DFT results

We ran DFT-LDA on NiAgIn3 (space group P3m1, trigonal) (remark: doubtful: it includes the strain energy of another functional's geometry) and found that its heat of formation is -0.04 eV per atom.
We ran PET-MAD-S 1.6+D3(BJ) (machine-learned potential) on W2MoSi6 (space group C222, orthorhombic) and found that its heat of formation is -0.37 eV per atom.
We ran r2SCAN meta-GGA on HfNb2TiO8 (space group Pmmm, orthorhombic) (remark: doubtful: it includes the strain energy of another functional's geometry) and found that its heat of formation is -3.11 eV per atom.
When W2Mo (space group Cmmm, orthorhombic) is calculated with MACE-MPA-0 (machine-learned potential), the heat of formation is 0.00 eV per atom.
We ran MACE-MPA-0 (machine-learned potential) on GaAl4As5 (space group Cm, monoclinic) and found that its heat of formation is -0.46 eV per atom.
When CaMg (space group R-3m, rhombohedral) is calculated with AM05, the heat of formation is 0.05 eV per atom.
We ran SevenNet-l3i5 (machine-learned potential) on Ba4ZrTiSn2O12 (space group I4/mmm, tetragonal) and found that its heat of formation is -2.68 eV per atom.
We ran SevenNet-l3i5 (machine-learned potential) on TiMo5Co4Si6 (space group Amm2, orthorhombic) and found that its heat of formation is -0.53 eV per atom.
We ran PBE+rVV10L on Ti3InO6 (space group R3, rhombohedral) (remark: doubtful: it includes the strain energy of another functional's geometry) and found that its heat of formation is -2.56 eV per atom.
When SnPtS4 (space group C2/m, monoclinic) is calculated with MS2 (remark: doubtful: it includes the strain energy of another functional's geometry), the heat of formation is -0.43 eV per atom.
When SrPbNiWO6 (space group F-43m, cubic) is calculated with SCAN, the heat of formation is -2.21 eV per atom.
We ran DFT (PBE) on HfSiC2 (space group P3m1) (remark: doubtful: it includes the strain energy of another functional's geometry) and found that its heat of formation is -0.16 eV per atom.
When Ba2SrCaNb4O12 (space group I4/mmm, tetragonal) is calculated with MS2 (remark: doubtful: it includes the strain energy of another functional's geometry), the heat of formation is -3.00 eV per atom.
We ran PET-OMat-S (machine-learned potential) on Co3Ir (space group Pm-3m) and found that its heat of formation is 0.05 eV per atom.
We ran PET-OMat-S (machine-learned potential) on Ge6SiC3 (space group Cm, monoclinic) and found that its heat of formation is 0.42 eV per atom.
We ran DFT (PBEsol) on Sc2In3AlN6 (space group P3m1, trigonal) and found that its heat of formation is -0.79 eV per atom.
When CoB (space group Pnma) is calculated with SevenNet-0 (machine-learned potential), the heat of formation is -0.44 eV per atom.
We ran DFT (PBE) on Mg5In2 (space group C2/m, monoclinic) and found that its heat of formation is -0.08 eV per atom.
When Hf2Ti2VN5 (space group Imm2, orthorhombic) is calculated with DFT (PBEsol), the heat of formation is -1.71 eV per atom.
We ran DFT (PBEsol) on Ba4HfZrPb2O12 (space group I4/mmm) and found that its heat of formation is -2.61 eV per atom.
We ran DFT (PBE) on Ba3Ge2 (space group P4_32_12, tetragonal) (remark: doubtful: it includes the strain energy of another functional's geometry) and found that its heat of formation is -0.53 eV per atom.
We ran MACE-MPA-0 (machine-learned potential) on Nb2O5 (space group Pmmn) and found that its heat of formation is -2.74 eV per atom. In the lab, Nb2O5 (phase not stated) shows a formation enthalpy of -1900.8 kJ/mol, or -2.8144 eV/atom (298 K).
When Al2CS (space group R3m, rhombohedral) is calculated with r²SCAN+D3(BJ) (remark: doubtful: it includes the strain energy of another functional's geometry), the heat of formation is -0.63 eV per atom.
We ran DFT (PBEsol) on CoCu2 (space group P-3m1, trigonal) (remark: doubtful: it includes the strain energy of another functional's geometry) and found that its heat of formation is 0.11 eV per atom.
When baddeleyite (zirconia) is calculated with DFT-LDA (remark: doubtful: it includes the strain energy of another functional's geometry), the heat of formation is -3.83 eV per atom. Experiment gives it a formation enthalpy of -263.1 kcal/mol (monoclinic, 298 K).
When Sr2TiNbO6 (space group Fm-3m) is calculated with revPBE (remark: doubtful: it includes the strain energy of another functional's geometry), the heat of formation is -2.98 eV per atom.
We ran r2SCAN meta-GGA on CsKF2 (space group P4/mmm, tetragonal) and found that its heat of formation is -2.85 eV per atom.
When a two-dimensional (2D) nanosheet of bismuth tellurochloride (space group P6_3mc, hexagonal) (thickness 1 layer) is calculated with r²SCAN+D3(BJ), the heat of formation is -0.62 eV per atom.
We ran DFT (PBEsol) on CuPt-ordered InAlP2 and found that its heat of formation is -0.38 eV per atom.
When Ag3SbSe3 (space group R3c) is calculated with DFT (PBE), the heat of formation is -0.13 eV per atom.
When a two-dimensional (2D) nanosheet of ZrSSe (space group Cm, monoclinic) (thickness 1 layer) is calculated with MACE-MPA-0 (machine-learned potential) (remark: doubtful: it includes the strain energy of another functional's geometry), the heat of formation is -1.43 eV per atom.
We ran DFT-LDA on Cd2V2O7 (space group C2/m) and found that its heat of formation is -2.19 eV per atom.